Calculated properties

crystal & symmetry & functional & volume [A^3/atom] \\
\hline
Ca5Ir3S6O6 & P-62m & r2SCAN & 17.3 \\